DFT results

[ωB97X-D3(BJ)] the gas-phase reaction Ru(C2H5)Cp(CO)2 + SiH(OSiH3)3 → RuH(C2H5)(CO)2 + Si(OSiH3)3(cyclo[CHCHCHCHCH]), second reactant: a molecular model of a hydride; surface modeled: silica: S(TS) − S(separated reactants) at 298 K and 1 bar on the singlet spin surface = -222.2 J/(mol K), zero-point vibrational energy contribution to the enthalpy of activation from separated reactants along the singlet path = 0.8 kJ/mol
[ωB97X-D3(BJ)] gas-phase reaction WO2Cl2 + H2O2 → WO2(OOH)Cl + HCl: S(TS) − S(separated reactants) at 298 K and 1 bar on the singlet spin surface = -172.7 J/(mol K), zero-point vibrational energy contribution to the enthalpy of activation from separated reactants along the singlet path = -6.5 kJ/mol